Calculated properties

[DFT-r2SCAN] Mg3AuZn8 (R3m, No. 160): lattice parameter along the a axis = 5.100 Å, lattice constant c = 24.95 Å